Calculated properties

Within HSE06 on r2SCAN+rVV10 geometries, polar orthorhombic (Pca21) ZrO2 with Sn on 6.25% of the cation sites and uncompensated vacancies on 1.56% of the O sites (stress-free, one quasi-random Zr30Sn2O63 cell, uniform polarization reversal with oxygen crossing the cation planes, through Pbcm) is found to have a calculated bandgap (at the transition state) of 3.6 eV.

Within HSE06, La/Ta co-substituted ZrO2 (monoclinic, P21/c) with cation fractions of 3.12% and 3.12%, respectively (stress-free, one quasi-random Zr30LaTaO64 cell) (remark: not checked against measurements) is found to have a calculated bandgap (counting any defect levels) of 5.2 eV.

wurtzite-type Al0.75Sc0.25N with yttrium substituted on 16.7% of the cation sites (stress-free, one quasi-random Al28Sc12Y8N48 cell) was studied in HSE06 on r2SCAN+rVV10 geometries (remark: this method missed its lab check), where its calculated bandgap (counting any defect levels) equals 4.2 eV.

Within LDA, antipolar orthorhombic (Pbca) Hf0.5Zr0.5O2 with Si on 3.12% of the cation sites and uncompensated vacancies on 1.56% of the O sites (stress-free, one quasi-random Zr16Hf15SiO63 cell) (remark: not checked against measurements) is found to have a calculated bandgap (counting any defect levels) of 0.8 eV.

tetragonal P42/nmc ZrO2 with Al substituting 6.25% of the cation sites and charge-compensating vacancies on 1.56% of the O sites (clamped to the polar phase's (001) plane at +1% biaxial strain, in its own lowest orientation, one quasi-random Zr30Al2O63 cell) was studied in LDA (remark: not checked against measurements; the tetragonal cell is distorted, and is tetragonal only on average), where its calculated bandgap (counting any defect levels) equals 3.8 eV.

layered hexagonal GaN constrained to remain unbuckled with Sc/(total cations) = 41.7% and the dopants filling entire cation rows along the c direction (stress-free, Ga28Sc20N48 cell) was studied in PBEsol (remark: the same calculation in HSE06 missed its lab check), where its calculated bandgap (counting any defect levels) equals 1.6 eV.

W-doped rutile TiO2 (2 W on Ti sites and 1 Ti vacancy per 8 formula units) (lowest arrangement found, stress-free, space group C2/m) was studied in DD-PBE0 on r2SCAN+rVV10 geometries (remark: not checked against measurements; its symmetry isn't settled), where its calculated bandgap equals 3.3 eV.

Within HSE06, monoclinic (P21/c) ZrO2:Ge, 6.25% cation substitution, dopants in successive adjacent cation planes perpendicular to the polar phase's c direction (stress-free, Zr30Ge2O64 cell) (remark: not checked against measurements) is found to have a calculated bandgap (counting any defect levels) of 5.3 eV.